Calculated properties

Formula	Case	Method	Remark	Average ECN of Gd	⟨d_bond⟩ of Gd [Å]	Average net Bader charge per Gd atom [e]	Distance between the two closest Gd atoms [Å]	Distance from the O vacancy to the nearest Gd atom [Å]	Change in bond vectors far from the dopant atoms (mean) [Å]
M-phase (P21/c) ZrO2 (001) film with 6 layers of metal ions and vacuum on both sides	2×1 cell, bare, doped with 2 Gd for Zr and 1 O vacancy per 54 Å² cell, dopants in the middle layers	r2SCAN+rVV10	not checked against measurements; includes the doped film's leaving its phase	6.9	2.325	2.12	6.25	2.30	0.29